AlIn<sub>2</sub>GaP<sub>4</sub> (space group P-42m) was studied in rSCAN (remark: doubtful: it includes the strain energy of another functional's geometry), where its mixing energy relative to In<sub>3</sub>GaP<sub>4</sub> and Al<sub>3</sub>GaP<sub>4</sub> in the P-43m structure equals 8.508 meV atom⁻¹.